Calculated properties

DFT-r2SCAN run on Zr2Zn2InAl (space group No. 187) finished: G = 70.5 GPa, Young's modulus (Y) = 174 GPa, Poisson's ratio ν = 0.24, mass density = 6.82 g/cm^3, bulk modulus B = 110 GPa, universal anisotropy index A^U = 0.24
DFT-r2SCAN run on Ba3SrMo4O16 (space group P1) finished: G = 27.5 GPa, Young's modulus (Y) = 72.3 GPa, Poisson's ratio ν = 0.32, mass density = 4.86 g/cm^3, bulk modulus B = 65.0 GPa, universal anisotropy index A^U = 0.58
r2SCAN+U run on LiNbO3-type FeScO3 finished: G = 85.5 GPa, Young's modulus (Y) = 224 GPa, Poisson's ratio ν = 0.31, mass density = 4.54 g/cm^3, bulk modulus B = 193 GPa, universal anisotropy index A^U = 0.12
DFT-r2SCAN run on La2Zr2O5Se2 (space group No. 139) finished: G = 50.6 GPa, Young's modulus (Y) = 132 GPa, Poisson's ratio ν = 0.30, mass density = 5.60 g/cm^3, bulk modulus B = 110 GPa, universal anisotropy index A^U = 0.87
DFT-r2SCAN run on Tb2ZrS5 (space group No. 62) finished: G = 48.8 GPa, Young's modulus (Y) = 124 GPa, Poisson's ratio ν = 0.27, mass density = 5.77 g/cm^3, bulk modulus B = 90.4 GPa, universal anisotropy index A^U = 0.10
DFT-r2SCAN run on LaScAs2 (space group No. 166) finished: G = 48.0 GPa, Young's modulus (Y) = 120 GPa, Poisson's ratio ν = 0.25, mass density = 5.55 g/cm^3, bulk modulus B = 78.4 GPa, universal anisotropy index A^U = 0.49
DFT-r2SCAN run on YInGa2S6 (space group No. 15) finished: G = 28.0 GPa, Young's modulus (Y) = 73.9 GPa, Poisson's ratio ν = 0.32, mass density = 3.90 g/cm^3, bulk modulus B = 67.5 GPa, universal anisotropy index A^U = 0.35
DFT-r2SCAN run on Ca2Ir2Zn3Ga (space group No. 8) finished: G = 26.0 GPa, Young's modulus (Y) = 67.5 GPa, Poisson's ratio ν = 0.30, mass density = 7.98 g/cm^3, bulk modulus B = 50.8 GPa, universal anisotropy index A^U = 1.7
r2SCAN+rVV10 run on NbS2Br2 (space group No. 2) finished: G = 15.7 GPa, Young's modulus (Y) = 39.3 GPa, Poisson's ratio ν = 0.26, mass density = 4.30 g/cm^3, bulk modulus B = 21.6 GPa, universal anisotropy index A^U = 4.4
r2SCAN+U run on MgMn4O4F6 (space group P1) finished: G = 38.9 GPa, Young's modulus (Y) = 103 GPa, Poisson's ratio ν = 0.32, mass density = 4.07 g/cm^3, bulk modulus B = 90.8 GPa, universal anisotropy index A^U = 1.8
DFT-r2SCAN run on CaPt5Si2 (space group No. 71) finished: G = 73.8 GPa, Young's modulus (Y) = 194 GPa, Poisson's ratio ν = 0.32, mass density = 13.4 g/cm^3, bulk modulus B = 172 GPa, universal anisotropy index A^U = 0.54
DFT-r2SCAN run on SrLaAlO4 (space group I4mm) finished: G = 90.1 GPa, Young's modulus (Y) = 228 GPa, Poisson's ratio ν = 0.26, mass density = 5.94 g/cm^3, bulk modulus B = 161 GPa, universal anisotropy index A^U = 0.16 [experiment: SrLaAlO4 (tetragonal, I4/mmm): density 5.93 g/cm³]